DFT results

## Mo growth on Mo(110) by thermal ALD, half-cycle A: Mo(CH$_2$CHCHCH$_2$)$_3$, half-cycle B: HCHO, doses: 10 Pa for 2 s then 100 Pa for 10 s, with 5 s purges
a mean-field microkinetic model on RPBE//rev-vdW-DF2 (worse than guessing on published processes) results
remark: this model missed its lab check; the precursor already loosens a ligand as it lands; the model has no sink for the precursor's carbon, so any that stays limits growth; saturation is unsure, as dense layers rebuild the surface; no growth of Mo, with solid C favoured; that may be false, as this functional puts deposition too far uphill
net growth per cycle (GPC) of Mo at 100 °C: 0.00 atoms/nm²
net growth per cycle (GPC) of Mo at 200 °C: 0.00 atoms/nm²
net growth per cycle (GPC) of Mo at 300 °C: 0.00 atoms/nm²
net growth per cycle (GPC) of Mo at 400 °C: 0.00 atoms/nm²